MACE-MPA-0+D3(BJ) (machine-learned potential) run on hexagonal WMoS2Se2 (space group P-6m2) (remark: without LO-TO splitting) finished: top optical phonon = 424 cm-1